{"formula": "MgAg2Cu", "sg": "Fm-3m", "case": "(110) surface, 4.4 Å film", "xc": "EAM (force field)", "γ_surf [J/m2]": 0.68}
{"formula": "Ag2 Sc1 Y3", "sg": "P4/mmm", "case": "(101) slab, 10.2 Å film", "xc": "PET-OMat-S (machine-learned potential)", "γ_surf [J/m2]": 0.97}
{"formula": "Rh2 Sn2 Sr1", "sg": "P4/nmm", "case": "(100) slab, 4.5 Å film", "xc": "HSE06 hybrid DFT", "remark": "doubtful: it includes the strain energy of another functional's geometry", "γ_surf [J/m2]": 0.97}
{"formula": "WNi8", "sg": "I4/mmm", "case": "(001) surface, 3.5 Å film", "xc": "r2SCAN meta-GGA", "γ_surf [J/m2]": 2.72}
{"formula": "Fe2P2O7", "sg": "C2/m", "case": "(010) surface, 12.0 Å film", "xc": "r2SCAN meta-GGA", "γ_surf [J/m2]": 0.49}
{"formula": "Ni1 Ru1 W2", "sg": "I4/mmm", "case": "(100) slab, 3.8 Å film", "xc": "HSE06 hybrid DFT", "remark": "doubtful: it includes the strain energy of another functional's geometry", "γ_surf [J/m2]": 3.18}
{"formula": "B1 Bi2 Sc4", "sg": "I4/mmm", "case": "(001) slab, 7.5 Å film", "xc": "SevenNet-l3i5 (machine-learned potential)", "γ_surf [J/m2]": 0.50}
{"formula": "Ag2 B1 Pd6", "sg": "Fm-3m", "case": "(111) slab, 18.5 Å film", "xc": "r2SCAN meta-GGA", "γ_surf [J/m2]": 1.29}
{"formula": "Al4 Co1 Ir1 Ni2", "sg": "I4mm", "case": "(100) slab, 4.0 Å film", "xc": "r2SCAN meta-GGA", "γ_surf [J/m2]": 2.11}
{"formula": "C1 Mo1 V1", "sg": "P3m1", "case": "(11-20) slab, 7.4 Å film", "xc": "DFT (PBEsol)", "γ_surf [J/m2]": 3.71}
{"formula": "Ag5 Au1 Zn6", "sg": "Cmmm", "case": "(010) slab, 6.6 Å film", "xc": "vdW-DF2", "remark": "doubtful: it includes the strain energy of another functional's geometry", "γ_surf [J/m2]": 0.29}
{"formula": "B2 Fe2 La3 N3", "sg": "I4/mmm", "case": "(100) slab, 5.5 Å film", "xc": "r²SCAN+rVV10", "γ_surf [J/m2]": 1.87}
{"formula": "Al3 Cu1 Y2", "sg": "P3m1", "case": "(11-20) slab, 6.6 Å film", "xc": "PET-OMat-S (machine-learned potential)", "γ_surf [J/m2]": 1.21}
{"formula": "Al4 Cu2 Ti3", "sg": "C2/m", "case": "(001) slab, 13.5 Å film", "xc": "BEEF-vdW", "remark": "doubtful: it includes the strain energy of another functional's geometry", "γ_surf [J/m2]": 1.70}
{"formula": "As2 Ge1 Ni5", "sg": "Immm", "case": "(001) slab, 11.2 Å film", "xc": "r²SCAN+rVV10", "γ_surf [J/m2]": 1.41}
{"formula": "Cu3 In1 O2", "sg": "Cmce", "case": "(110) slab, 4.6 Å film", "xc": "DFT (PBEsol)", "γ_surf [J/m2]": 0.42}